DFT results

- Ba₂In₂MnO₆ [I4/mmm, No. 139]: GGA-PBEsol formation enthalpy -1.91 eV atom⁻¹
- CrNbC [P2/m, No. 10]: SCAN (remark: doubtful: it includes the strain energy of another functional's geometry) formation enthalpy -0.20 eV atom⁻¹
- B₄C₂Sn [R3m, No. 160]: vdW-DF-cx formation enthalpy 0.74 eV atom⁻¹
- Ba2Mg2CoF10 [C2/m]: PBE+U formation enthalpy -3.70 eV atom⁻¹